| compound | case | theory | remark | Mo 3d5/2 binding energy (referenced to the Fermi level, calibrated to one measured line) [eV] | Mo 3d5/2 core-level shift with respect to the substrate line [eV] |
|---|---|---|---|---|---|
| bare Mo(110) slab | surface Mo atom (bonded to 10 Mo, and to C of the adsorbate; level with the adsorbate-free surface's top heavy atom) beside intact adsorbed Pt(MeCp)Me3, adsorbate coverage of 0.89 per nm² | PBEsol ΔSCF on r²SCAN+rVV10 geometries | its lab check passed, but had no case like this; partly dissociated, with a bond stretched by over 18% | 227.72 | -0.17 |